Crystal, Space group, Case, experiment, Functional, Remark, Result
Hf2Ni3CuAl2, P3m1, "(11-20) surface, 8.2 Å film", -, DFT (LDA), -, work function 4.24 eV
(101̄1) fcc Au surface, -, 12.1 Å slab, "bulk Au (Fm-3m): band gap = 0 eV (a metal, no gap)", DFT (r2SCAN), -, calculated band gap Eg 0.00 eV
Cs2AgCuO4, Amm2, -, -, HISS, -, calculated band gap Eg 3.67 eV
vanadium niobium oxide (VNbO₄), P2/c, "(001) slab, 10.0 Å slab", -, DFT (LDA), -, magnetic moment per atom 0.33 μB per atom
intermetallic Co₂Ni₃, I4/mmm, -, -, DFT-PBEsol, doubtful: it relaxed to a cell whose proportions differ from the given one's by over 8%, calculated band gap Eg 0.00 eV
(110) intermetallic NiCuAl₂ surface, Fm3̄m, 10.3 Å slab, -, OFR2, doubtful, density of states within about 0.2 eV of the Fermi energy 0.343 states/eV per atom
Si4C, I41/amd, "(101) surface, 10.4 Å film", -, BEEF-vdW, doubtful: it includes the strain energy of another functional's geometry, E_surf 1.17 J/m2
PbSn5Se6, C2/m, "(010) surface, 19.0 Å film", -, r2SCAN+rVV10, -, work function 4.36 eV
MoNb₂Se₂Te₄, P3m1, -, -, hybrid DFT (HSE06), doubtful: it includes the strain energy of another functional's geometry, formation enthalpy -0.51 eV/atom
BaMnP2S8, P-3, "(11-20) surface, 8.7 Å film", -, DFT (r2SCAN), -, ionization energy 5.93 eV
rubidium lead bromide (Rb₄PbBr₆), R3̄c, "neutral rubidium vacancy (V_{Rb}) (6-fold site), 44-atom cell, μi = μi(pure element)", -, SevenNet-0+D3(BJ) (machine-learned potential), -, formation enthalpy 3.15 eV
titanium iron cobalt antimonide (Ti₂FeCoSb₂), I4̄2d, "(110) slab, 4.1 Å slab", -, DFT (r2SCAN), -, magnetic moment per atom 0.17 μB per atom
(100) CuIn₂PSe₂ surface, I4̄m2, 10.3 Å slab, -, MS0, doubtful: it includes the strain energy of another functional's geometry, E_surf 0.54 J/m2
indium gallium antimonide (In₂Ga₅Sb₇), Cm, "substitutional tellurium impurity at the antimony site (Te_{Sb}) (site 1 of 7), doped with 7.14% tellurium", -, DFT (r2SCAN), -, unit-cell edge length a 14.68 Å; b-axis lattice constant 4.459 Å; unit-cell edge length c 13.34 Å; average bond length at the dopant site (4 nearest neighbors) 2.853 Å; volumetric strain based on volume per atom 1.538 %
tantalum niobium chromium boride (TaNb₃Cr₄B₈), Cm, -, -, DFT (r2SCAN), -, mean Nb–neighbor distance (7 nearest neighbors) 2.347 Å; mean Ta–neighbor distance (7 nearest neighbors) 2.346 Å
barium gallium selenide (Ba₂GaSe), Cmcm, -, -, hybrid DFT (HSE06), -, calculated band gap Eg 0.00 eV